Calculated properties

vdW-DF-C09 run on ordered Zn₀.₅Cd₀.₅P₂ (Pc) finished: mixing energy relative to CdP₂ and ZnP₂ in the Pna21 structure = 11.03 meV per atom